Crystal, Space group, System, Method, Mean outward shift of the defect site's first shell of neighbours [Å], Largest shift of a host atom [Å]
magnesium rhodium germanide Mg3Rh3Ge, R-3m, "neutral missing germanium atom, 28-atom cell", r²SCAN, 0.141, 0.142
Ti-Rh-Cu compound Ti2Rh3Cu, P-3m1, "neutral missing rhodium atom (next to 3 Cu, 6 Rh and 5 Ti), 36-atom cell", r²SCAN, -0.063, 0.249
W-Mo compound W3Mo13, Amm2, "neutral missing molybdenum atom (site 3 of 7), 32-atom cell", r²SCAN, -0.011, 0.031
Ni-Cu-Al compound Ni2CuAl3, P21/m, "neutral aluminum-on-nickel antisite defect (site 1 of 2), 24-atom cell", r²SCAN, 0.103, 0.150
barium zinc gallium germanide Ba2Zn4Ga3Ge, C222, "neutral gallium-on-zinc antisite defect (site 1 of 3), 30-atom cell", r²SCAN, 0.019, 0.047
Hf6Zr2Mn, P-62m, "neutral Hf-on-Zr antisite, 27-atom cell", r²SCAN, -0.011, 0.013
POF, P21, "neutral missing fluorine atom, 36-atom cell", HSE06+D3, -0.254, 0.267
In7GaSe6S2, P1, "neutral gallium-on-indium antisite defect (site 6 of 7), 32-atom cell", r²SCAN+D3(BJ), -0.155, 0.164
Ba-Au-Ga compound BaAu3Ga2, P6/mmm, "neutral gallium-on-barium antisite defect, 36-atom cell", r²SCAN, 0.025, 0.440
In2GaAl3As6, P31m, "neutral In-on-Al antisite, 36-atom cell", r²SCAN, 0.138, 0.141
NaSr4B3N6, Im-3m, "neutral missing strontium atom, 28-atom cell", r²SCAN, 0.221, 0.221
AuCu3-type NpPd3, -, "neutral missing neptunium atom, 32-atom cell", PBEsol, -0.045, 0.045